Computed values

VRu3Si2 (P4/mmm), neutral Ru-on-Si antisite, 24-atom cell by r2SCAN meta-GGA (remark: doubtful) => mean outward displacement of first-shell atoms from the defect site 0.072 Å, max. displacement of host atoms 0.115 Å
V11Ru (Immm), (001)-oriented surface, 6.2 Å thin film by DFT (PBEsol) => calculated bandgap 0.00 eV
CaNi4Si2 (P42/mnm) by r2SCAN meta-GGA => cell volume per atom 13.2 Å^3/atom
TbScGe (I4/mmm) by DFT (PBEsol) => net magnetic moment μ 2.12 μ_B/atom